Computed values

InAlCl<sub>6</sub> (C2) was studied in HSE06+D3, where its shortest distance from Al to its first shell of neighbours equals 2.326 Å and its longest distance from Al to its first shell of neighbours equals 2.333 Å.
Within r2SCAN, InAl<sub>7</sub>As<sub>7</sub>P (Cm) is found to have a shortest distance from Al to its first shell of neighbours of 2.386 Å and a longest distance from Al to its first shell of neighbours of 2.482 Å.